Task: estimate the the study of a defect (r²SCAN, against HSE06's band edges) result for H at an interstitial site in InP.
Answer: ΔE_form(H_i, q = +1) at the VBM 1.02 eV